rubidium europium fluoride (Rb3EuF6) (space group R-3m)
functional: r²SCAN shifted to the HSE06 gap
refractive index at 589 nm (across c): 1.36
refractive index at 589 nm (along c): 1.35

chromium tetraphosphide (CrP4) (space group C2/c)
functional: DFT (r2SCAN)
plasma frequency: 2.11 eV
rms Fermi velocity: 3.78 ×10⁵ m/s
resistivity times mean free path: 47.2 ×10⁻¹⁶ Ω m²
lowest plasma frequency: 0.86 eV
highest plasma frequency: 2.73 eV
resistivity times mean free path along best axis: 32.0 ×10⁻¹⁶ Ω m²

Ba3Fe2Ge4O14 (space group C2)
functional: r²SCAN+U shifted to the HSE06 gap
refractive index at long wavelengths: 1.85
electronic permittivity: 3.42
refractive index at 589 nm: 1.89
birefringence at long wavelengths: 0.072
birefringence at 589 nm: 0.085
Abbe number: 30

Ti-Pt-Ag compound Ti2Pt2Ag (space group P4/mbm)
functional: DFT (r2SCAN)
magnetisation: 0.057 T
spin polarisation at Fermi level: 35 %

Y-Co compound YCo3 (space group R-3m)
functional: DFT (r2SCAN)
width of hyperbolic range: 0.00 eV
mean interband ε2 from 800 to 2500 nm: 45

Mn5Fe3 (space group Cmmm)
functional: DFT (r2SCAN)
interband ε2 (3 eV): 21
interband ε2 (5 eV): 7.0

actinium aluminum ruthenium oxide (AcAlRuO6) (space group P-31c)
functional: r²SCAN shifted to the HSE06 gap
refractive index at long wavelengths: 2.47
electronic permittivity: 6.09
refractive index at 589 nm: 2.47
birefringence at long wavelengths: 0.185
birefringence at 589 nm: 0.364
onset of direct absorption at 1 per μm: 1.55 eV

Ag-Pt-In compound Ag2PtIn (space group P4/mmm)
functional: DFT (r2SCAN)
colour CIELAB (L*): 79
colour CIELAB (a*): 2
colour CIELAB (b*): 6
colour CIELAB (C*): 6